[r2SCAN] InAs (space group F-43m) doped with Ge to 1.1×10²¹ cm⁻³ (6.25% substitution of As), ordered neutral dopants, r2SCAN+rVV10 lattice parameters of the pristine host, spin-orbit coupling neglected (remark: not checked against measurements): rms hole–defect scattering matrix element of the dopant multiplied by supercell volume Ω, for q = 0.73 Å⁻¹ at 0.26 eV from the valence band maximum = 120 eV Å³
[rev-vdW-DF2] reaction Al(hfac)Cl* → AlCl* + hfac* on Al-terminated θ-CuAl2(001), hfac: hexafluoroacetylacetonate (remark: this method missed its lab check; DFT didn't follow the whole path): activation energy from the adsorbed reactant = 0.81 eV
[r²SCAN+rVV10 on rev-vdW-DF2 geometries] SiO2(0001) (α-quartz, 9.7 geminal SiOH/nm²), ordered monolayer of the aminosilane C12H29NSi (O-H* + R-SiMe2(NMe2) → O-SiMe2R* + HNMe2, R = octyl), grafting density 1.95 molecules/nm², 2 per simulation cell (remark: this kind of calculation missed its lab check; such changes were mostly too negative): ΔΦ (vacuum level shift, no band bending) = -0.91 eV
[r²SCAN-D4//ωB97X-D3(BJ)] gas-phase dissociative electron attachment e⁻ + GaCl(OiPr) → Ga(OiPr) + Cl⁻ (remark: not checked against measurements): reaction threshold energy from thermochemistry at 0 K = -1.18 eV
[r²SCAN+rVV10] free-standing (10-10) film of 2 cation layers cut from hexagonal (P-3m1) La2O3, clean slab, indexed to a 3.9 × 3.9 × 6.1 Å bulk cell (remark: not checked against measurements; it may have no barrier to the lower form; only metastable): effective coordination number in cation layer 1 from the surface, averaged over both faces = 4.5
[a collision-limit estimate on ωB97M-V//PBE0-D3(BJ)] gas-phase reaction BiH2Cl → BiH2 + Cl (remark: not checked against measurements): log10(k∞,max/s⁻¹) at 200 °C = -16.6, log10(k∞,max/s⁻¹) at 300 °C = -10.9, log10(k∞,max/s⁻¹) at 400 °C = -6.9
[HSE06 on r²SCAN geometries] amorphous oxide with a metal composition of In:Ga:Zn = 1:3:6, O atom (bonded to 1 Ga and 2 Zn; 2.99 Å from the defect) at an O vacancy (charge +2; the missing O was bonded to 1 In and 2 Zn; nearest metals In at 2.3 Å, Zn at 2.6 Å, Zn at 2.9 Å, Zn at 2.9 Å and Zn at 3.1 Å) (remark: such values missed their lab check; a learned potential made the glass): C_Q(¹⁷O) = 5.73 MHz
[HSE06 on r²SCAN geometries] (111) face of germanium with one chlorine atom bonded to each outermost atom, recoil ejection of Cl from the surface, chlorine at the very top of the slab, attached through 1 Cl–Ge bond, recoiling perpendicularly outward, 0 K, 1.25 nm² cell (remark: the same calculation in r2SCAN missed its lab check on differences between elements' cohesive energies): energy to remove a neutral Cl atom to infinity without relaxation = 3.46 eV
[r²SCAN+rVV10] wurtzite GaN alloyed with Lu at 16.7% of the cation sites, (0001) layer, +2% biaxial strain, one quasi-random Ga40Lu8N48 structure, lowest polarization-inversion path found with no constraint on the path, 48 formula units (remark: not checked against measurements): ferroelectric switching barrier = 87.0 meV per formula unit
[PBE0-D3(BJ)//ωB97X-D3(BJ)] intermediate of the gas-phase ligand exchange Ir(acac)(CO)2 + SiCl4 → IrCl(CO)2 + SiCl3OC(CH3)(CHC(CH3)(O)), singlet, with both the old and the new bonds; acac: acetylacetonate (remark: not checked against measurements): enthalpy change from the free reactants at 298 K = 47.0 kJ/mol
[ωB97M-V without VV10//ωB97X-D3(BJ)] gaseous MoCl4(OtBu), name: (tert-butoxo)tetrachloromolybdenum: μ_tot = 6.42 D
[r²SCAN+rVV10] hydroxylated α-Al2O3(0001), with 15.3 bridging OH per nm², band of the bend of OH bonded to two Al (the 3rd highest in wavenumber of 3 such; one mode per cell) at the reacting site before the step O-H* + SiMe3(NMe2) → O-SiMe3* + HNMe2, 1.4 nm² cell (remark: not checked against measurements; less sure, as it couples to atoms that were held): IR intensity per cell with the field normal to the surface = 3.8 km/mol